- SiCl₂CH₃(a) → SiClCH₃(a) + Cl(a) on Ti₅Si₃(0001)-Si/Ti: harmonic transition-state theory on optB88-vdW//rev-vdW-DF2 (remark: the same calculation in rev-vdW-DF2 missed its lab check on barriers; the program warned about an electronic state; no saddle was found on the path) log10 of the rate constant of the forward reaction in s⁻¹ at 200 °C 8.1, log10 of the rate constant of the forward reaction in s⁻¹ at 300 °C 9.2, log10 of the rate constant of the forward reaction in s⁻¹ at 400 °C 10.0, log10 of the reverse rate constant in s⁻¹ at 300 °C, per site at unit coverages -1.0